Simulation summary

Crystal; Symmetry; System; Method; Remark; Ionization potential [eV]
Hf4ZrS4Se6; Cm; sheet, 1 layer; mTASK; -; 6.2
K2HfH6; P-62m; (10-10) surface plane, t_film = 5.4 Å; revTPSS; -; 3.9
Ba2PN3; Cmcm; (110) surface plane, t_film = 16.4 Å; vdW-DF-cx; -; 2.5
Ca3SnSe4; -; (110) thin film, around 12 Å thick, {100} surface in the parent cubic setting; HISS; -; 4.3
MgZn3O4; I4/mmm; (100) surface plane, t_film = 4.3 Å; HISS; -; 6.2
ScAgTe2; P-421m; (100) surface plane, t_film = 13.4 Å; PBEsol; -; 5.2
Mg5STe4; I-4m2; (100) surface plane, t_film = 9.0 Å; SCAN; doubtful: the cells may differ in a second way, such as a distortion that only some of them made, so their differences needn't come from the stated change; 6.0
Sc5SbSe5; -; (100) thin film, ~12 Å thick, indexed on the ordered crystal's axes, outermost Sc replaced by Bi; r²SCAN; -; 4.1
Sr3In2P4; Pnnm; (001) surface plane, t_film = 8.6 Å; TASK; -; 3.9
InAlN2; Pna21; (010) surface plane, t_film = 10.0 Å; r²SCAN; -; 5.7
CsK2CdF5; Immm; (100) surface plane, t_film = 8.7 Å; LDA; -; 6.1
Rb2PtH6; Fm-3m; (110) surface, 8.9 Å film; HSE06; -; 6.2